Simulation summary

Cu4Be (I4/m) / r2SCAN / density 8.15 g/cm³ / energy above competing phases 26 meV/atom / states at Fermi level 0.29 per eV per atom